DFT results

formula & space group & system & functional & remark & result \\
\hline
Sn in place of one Si atom in the top plane of the Si-terminated IrSi(011) surface & - & axes b < a < c & rev-vdW-DF2 & this method missed its lab check on pure metals; reference state: a whole plane shifted sideways, so it may depend on the slab's size & segregation energy (from the like site 4.5 Å deep, negative if this site is favored) -1.26 eV \\
Mo & Im-3m & interstitial B at the coherent twin boundary on (112) & PBEsol on r2SCAN geometries & not checked against measurements; may not be converged with the cell's size & segregation energy (on the lowest site in the fault, negative if bound) -1.300 eV \\
cubic ScAl$_{3}$ & Pm$\bar{3}$m & Mg solute atom at an Al lattice site, coherent TB on (111),, mirror twin & PBEsol on rescaled r2SCAN geometries (VASP) & not checked against measurements; the reference site may not be converged & segregation energy (on the site nearest the fault plane, negative if bound) 0.021 eV; segregation energy (on the lowest site near the fault, negative if bound) 0.010 eV \\
hexagonal SiC & P6$_{3}$mc & Zr_Si at a triple Shockley stacking fault (3SSF) of type (5,3) on (0001), 4H, Zhdanov sequence towards the Si face, q = 0 & r2SCAN (VASP) & not checked against measurements & segregation energy (on the site nearest the fault plane, negative if bound, from the bulk's cubic site) 0.212 eV; segregation energy (on the lowest site near the fault, negative if bound, from the bulk's cubic site) 0.013 eV \\
Al & Fm-3m & Au on Al's site at the coherent twin boundary on (111) & RPBE on rescaled r2SCAN geometries (VASP) & not checked against measurements & segregation energy (on the site nearest the fault plane, negative if bound) -0.019 eV \\
hexagonal GaN & P6$_{3}$mc & Sn substituting for Ga at an IDB*-type inversion domain boundary on (10$\bar{1}$0), charge state +1 & HSE06 on r2SCAN geometries & not checked against measurements & segregation energy (on the site nearest the fault plane, negative if bound) 0.085 eV; segregation energy (on the lowest site near the fault, negative if bound) -0.013 eV \\
cubic Cu & Fm$\bar{3}$m & Se solute atom at an Cu lattice site, coherent TB on (111), & RPBE on r2SCAN geometries & not checked against measurements & segregation energy (on the site nearest the fault plane, negative if bound) -0.064 eV \\
hexagonal Ru & P6$_{3}$/mmc & N in an interstitial site at the coherent twin boundary with (10$\bar{1}$1) twin plane & PBEsol on r2SCAN geometries & not checked against measurements & segregation energy (on the lowest site in the fault, negative if bound) -0.662 eV \\
cubic AlRu & Pm$\bar{3}$m & substitutional Ga on the Al site at the [001](110) unstable stacking fault & PBEsol on r2SCAN geometries & not checked against measurements; the straight path's top, though a path that relaxes sideways is lower & segregation energy (on the site nearest the fault plane, negative if bound) -0.127 eV \\
cubic AlAs & F$\bar{4}$3m & substitutional P on the As sublattice at an anti-phase boundary on (110), with an in-plane translation away from the ideal structure, q = 0 & r2SCAN & not checked against measurements; the reference site may not be converged & segregation energy (on the site nearest the fault plane, negative if bound) 0.068 eV; segregation energy (on the lowest site near the fault, negative if bound) -0.033 eV \\
hexagonal InN & P6$_{3}$mc & Si substituting for N at the I2 intrinsic stacking fault on (0001), charge state -1 & PBEsol on r2SCAN geometries & not checked against measurements & segregation energy (on the site nearest the fault plane, negative if bound, from the side of the polar fault on which the guest's energy is lower) -0.065 eV \\
ZnTe & F-43m & Cu on Zn's site at the coherent twin boundary on (111), a rotation twin, charge -1 & PBEsol on r2SCAN geometries & not checked against measurements & segregation energy (on the site nearest the fault plane, negative if bound, from the side of the polar fault on which the guest's energy is lower) 0.021 eV; segregation energy (on the lowest site near the fault, negative if bound, from the side of the polar fault on which the guest's energy is lower) 0.009 eV \\
cubic InSb & F$\bar{4}$3m & Sb vacancy at the intrinsic (111) stacking fault, charge state +1 & r2SCAN (VASP) & not checked against measurements; the reference site may not be converged; uncertain by about 0.005 eV from the potential step across the fault & segregation energy (on the site nearest the fault plane, negative if bound, from the side of the polar fault on which the guest's energy is lower) -0.049 eV \\
cubic GaSb & F$\bar{4}$3m & indium replacing gallium at the intrinsic stacking fault on the (111) plane, charge state 0 & r2SCAN & not checked against measurements & segregation energy (on the site nearest the fault plane, negative if bound) -0.033 eV; change in the fault energy per 1% of sites (estimated for a dilute random solution) -0.2 mJ/m² \\
cubic Ge & Fd$\bar{3}$m & Ga solute atom at an Ge lattice site, coherent TB on (111),, defect charge 0, associated charge carrier included, high-doping limit & PBEsol on rescaled r2SCAN geometries (VASP) & not checked against measurements & segregation energy (on the site nearest the fault plane, negative if bound) 0.004 eV; segregation energy (on the lowest site near the fault, negative if bound) -0.003 eV \\
As_Si in δ-Ni$_{2}$Si(100) (Ni termination, depth 0.6 Å) & - & cell edges b₀ < a₀ < c₀, As sits off the site in the optimized structure & r2SCAN+rVV10 on rescaled rev-vdW-DF2 geometries & the same calculation in rev-vdW-DF2 missed its lab check on pure metals & segregation energy (from the like site 3.5 Å deep, negative if this site is favored) -1.47 eV \\
cubic Au & Fm$\bar{3}$m & Bi solute atom at an Au lattice site, coherent TB on (111), & RPBE on rescaled r2SCAN geometries (VASP) & not checked against measurements & segregation energy (on the site nearest the fault plane, negative if bound) -0.058 eV \\
Re & P63/mmc & Zr on Re's site at the I2 stacking fault on (0001) & RPBE on r2SCAN geometries & not checked against measurements & segregation energy (on the site nearest the fault plane, negative if bound) -0.663 eV \\
substitutional Nb at the Si site 0.6 Å below the Co/Si-terminated CoSi(100) surface & - & - & rev-vdW-DF2 & this method missed its lab check on pure metals & segregation energy (from the like site 4.4 Å deep, negative if this site is favored) -0.52 eV \\
cubic Ir & Fm$\bar{3}$m & gold replacing iridium at the intrinsic stacking fault on the (111) plane & PBEsol on r2SCAN geometries & not checked against measurements & segregation energy (on the site nearest the fault plane, negative if bound) -0.144 eV \\
Si & P63/mmc & Te on Si's site at the I3 (T2) stacking fault on (0001), charge 0 & r2SCAN (VASP) & not checked against measurements & segregation energy (on the site nearest the fault plane, negative if bound) 0.062 eV; segregation energy (on the lowest site near the fault, negative if bound) -0.031 eV; change in the fault energy per 1% of sites (estimated for a dilute random solution) 1.7 mJ/m² \\
cubic Ta & Im$\bar{3}$m & Nb substituting for Ta at the unstable stacking fault for 1/2[1$\bar{1}$1] slip on (110) & PBEsol on r2SCAN geometries & not checked against measurements & segregation energy (on the site nearest the fault plane, negative if bound) -0.005 eV \\
cubic Rh & Fm$\bar{3}$m & platinum replacing rhodium at the intrinsic stacking fault on the (111) plane & RPBE on r2SCAN geometries & not checked against measurements & segregation energy (on the site nearest the fault plane, negative if bound) 0.029 eV; segregation energy (on the lowest site near the fault, negative if bound) 0.005 eV \\
cubic InP & F$\bar{4}$3m & Na_i at a (110) anti-phase boundary (APB), with an in-plane translation away from the ideal structure, q = +1 & HSE06 on r2SCAN geometries & not checked against measurements; the reference site may not be converged & segregation energy (on the lowest site in the fault, negative if bound) 0.156 eV; segregation energy (on the lowest site near the fault, negative if bound) 0.076 eV \\
InAs & F-43m & Zr on In's site at the intrinsic stacking fault on (111), charge +1 & PBEsol on rescaled r2SCAN geometries (VASP) & not checked against measurements; uncertain by about 0.005 eV from the potential step across the fault & segregation energy (on the site nearest the fault plane, negative if bound, from the side of the polar fault on which the guest's energy is lower) -0.106 eV \\
Hf & P63/mmc & Mg on Hf's site at the I2 stacking fault on (0001) & RPBE on r2SCAN geometries & not checked against measurements & segregation energy (on the site nearest the fault plane, negative if bound) -0.152 eV \\
Nb & Im-3m & Mg on Nb's site at the coherent twin boundary on (112), after sliding sideways from the ideal structure & RPBE on r2SCAN geometries & not checked against measurements; the reference site may not be converged & segregation energy (on the site nearest the fault plane, negative if bound) -0.110 eV \\
CdS & P63mc & Hg on Cd's site at the I2 stacking fault on (0001), charge 0 & PBEsol on r2SCAN geometries & not checked against measurements & segregation energy (on the site nearest the fault plane, negative if bound) -0.009 eV \\
GaAs & F-43m & Ge on Ga's site at the antiphase boundary on (110), after sliding sideways from the ideal structure, charge +1 & PBEsol on rescaled r2SCAN geometries (VASP) & not checked against measurements & segregation energy (on the site nearest the fault plane, negative if bound) -0.318 eV \\